With r²SCAN, we obtain for Al2YLuO6 (space group #155) (P = 6 GPa) a harmonic average of the effective mass of holes over crystal directions of 0.936 m_e.